We ran DD-r2SCANH on SrCaNBr (R-3m) (on the lattice of SrCaNI) and found that its computed smallest direct gap is 3.743 eV.
When 2-MnP4 (P-1) (-1% biaxial strain in the (010) plane) is calculated with DD-RSH-CAM, the computed smallest direct gap is 1.967 eV. Experiment gives unstrained MnP4 (monoclinic 8-layer (8L), C2/c) a band gap of 0.28 eV (single crystal, thermal gap, twice the resistivity activation energy, resistivity vs temperature).
We ran HSE on InAuO2 (P63/mmc) and found that its computed smallest direct gap is 2.495 eV.
We ran GGA-PBEsol on Li4AgCl5 (R3m) (on the lattice of Li4AgBr5) and found that its computed smallest direct gap is 2.492 eV.
When AgBiF4 (P4/mmm) is calculated with HSE, the computed smallest direct gap is 3.860 eV.
When ordered Mg0.25Hg0.75Te (Amm2) (on the lattice of CdHg3Te4) is calculated with HSE, the computed smallest direct gap is 0.492 eV.
When CaSnBr4 (C2/m) is calculated with HSE, the computed smallest direct gap is 3.388 eV.
We ran DFT-LDA on La4TeSe3At4 (Cm) and found that its computed smallest direct gap is 2.047 eV.